Simulation summary

When an unsupported nanowire of diameter 1.16 nm with its axis along [2-1-10], made of Cu2Al3 (space group P-3m1) (Al18Cu12 per period, 30 atoms in total) is calculated with PBEsol on rescaled r2SCAN geometries (remark: this method missed its lab check on elements' work functions), the work function is 4.30 eV.

When a suspended (112)-oriented film, 0.66 nm in thickness, of niobium monophosphide (space group I4_1md) (6 atomic planes, different top and bottom terminations (top: Nb), ordered array of 3.4 F adatoms per nm² on the upper surface) is calculated with PBEsol on rescaled r2SCAN geometries (remark: this method missed its lab check on elements' work functions), the average work function of the top and bottom surfaces is 4.52 eV.

When an adlayer of MeCp on Si-terminated HfSi(210) (axes b < c < a) (2.14 nm² surface supercell) is calculated with rev-vdW-DF2, the work function at a coverage of 1.9 per nm² is 3.86 eV, the average net Bader charge on each adsorbate at 1.9 nm^-2 is -0.56 e, the work function at a coverage of 2.3 per nm² is 3.77 eV, the average net Bader charge on each adsorbate at 2.3 nm^-2 is -0.57 e, the work function at a coverage of 2.8 per nm² is 3.68 eV and the average net Bader charge on each adsorbate at 2.8 nm^-2 is -0.57 e.

When a suspended (101)-oriented film, 1.25 nm in thickness, of iridium monosilicide (space group Pnma) (atomic layers: 18, termination: Ir on Si (both surfaces), as-cut outer layer spacing: 0.21 Å) is calculated with PBEsol on rescaled r2SCAN geometries (remark: this method missed its lab check on elements' work functions), the work function is 4.73 eV.

We ran RPBE on rescaled r2SCAN geometries on a suspended (110)-oriented film, 0.85 nm in thickness, of gold dialuminide (space group Fm-3m) (4-layer slab) (remark: this method missed its lab check on elements' work functions) and found that its work function is 4.45 eV.

When a suspended (111)-oriented film, 0.76 nm in thickness, of osmium monosilicide (space group Pm-3m) (9-layer slab, Si-terminated on both sides) is calculated with PBEsol on rescaled r2SCAN geometries (remark: this method missed its lab check on elements' work functions), the work function is 5.15 eV.

We ran rev-vdW-DF2 on an adlayer of atomic C on Rh(100) (1.16 nm² cell) (remark: the surface itself rearranges; the thin slab's top layer has slid) and found that its work function at a coverage of 13.8 per nm² is 5.60 eV, its average net Bader charge on each adsorbate at 13.8 nm^-2 is -0.53 e, its work function at a coverage of 17.2 per nm² is 5.61 eV and its average net Bader charge on each adsorbate at 17.2 nm^-2 is -0.51 e.

We ran RPBE on rescaled r2SCAN geometries on a suspended (001)-oriented film, 1.11 nm in thickness, of nickel monosilicide (space group Pnma) (16 atomic planes, both surfaces ending in Si 0.59 Å above the adjacent Ni plane as cut, ordered F overlayer adsorbed on the upper surface at a coverage of 5.9 atoms nm⁻²) (remark: this method missed its lab check on elements' work functions) and found that its average work function of the top and bottom surfaces is 5.01 eV.

When a suspended (110)-oriented film, 1.14 nm in thickness, of tungsten silicide (space group I4/mmm) (slab of 5 atomic layers, ordered O adlayer (5.6 atoms/nm²) on the top surface) is calculated with RPBE on rescaled r2SCAN geometries (remark: this method missed its lab check on elements' work functions), the average work function of the top and bottom surfaces is 4.43 eV.

We ran RPBE on rescaled r2SCAN geometries on an unsupported nanowire of diameter 0.45 nm with its axis along [100], made of titanium disilicide (space group Cmcm) (TiSi3 per period, 4 atoms in total) (remark: this method missed its lab check on elements' work functions; partly reconstructed from the ideal cut) and found that its work function is 3.92 eV.

We ran RPBE on rescaled r2SCAN geometries on a free-standing 0.62 nm diameter [100] nanowire of HfN (space group Fm-3m) (12 atoms per repeat, as Hf6N6) (remark: this method missed its lab check on elements' work functions) and found that its work function is 2.70 eV.

When a suspended (0001)-oriented film, 1.48 nm in thickness, of vanadium disilicide (space group P6_222) (7-layer slab) is calculated with PBEsol on rescaled r2SCAN geometries (remark: this method missed its lab check on elements' work functions), the work function is 4.17 eV.

When an adlayer of CoCp on Co/Si-terminated CoSi2(110) (1.62 nm² surface supercell) is calculated with rev-vdW-DF2, the work function at a coverage of 0.6 per nm² is 4.63 eV, the average net Bader charge on each adsorbate at 0.6 nm^-2 is -0.10 e, the work function at a coverage of 1.2 per nm² is 4.37 eV, the average net Bader charge on each adsorbate at 1.2 nm^-2 is -0.15 e, the work function at a coverage of 1.9 per nm² is 4.23 eV and the average net Bader charge on each adsorbate at 1.9 nm^-2 is -0.17 e.

When initially unpassivated iridium (111) surface with oxygen adsorbed to an areal density of 3.9 atoms/nm² (surface unit cell of 0.76 nm²) is calculated with rev-vdW-DF2//r2SCAN+rVV10 (remark: r2SCAN+rVV10 missed its lab check on level shifts), the work function is 6.04 eV and the modification-induced work function change, ΔΦ is 0.28 eV.

We ran RPBE//r2SCAN+rVV10 on initially unpassivated aluminum (100) surface with bromine adsorbed to an areal density of 0.8 atoms/nm² (surface unit cell of 1.27 nm²) (remark: r2SCAN+rVV10 missed its lab check on level shifts) and found that its work function is 4.29 eV and its modification-induced work function change, ΔΦ is 0.05 eV.

We ran PBEsol on rescaled r2SCAN geometries on a suspended (001)-oriented film, 1.75 nm in thickness, of titanium monosilicide (space group Pnma) (28 layers of atoms, each face ending in silicon and titanium, cut 1.13 Å above the Si/Ti layer beneath) (remark: this method missed its lab check on elements' work functions) and found that its work function is 3.97 eV.